Simulation summary

When Rb$_{3}$Ce$_{2}$TmS$_{6}$ (space group C2/m) is calculated with r2SCAN+rVV10, the formation energy is -2.14 eV atom⁻¹.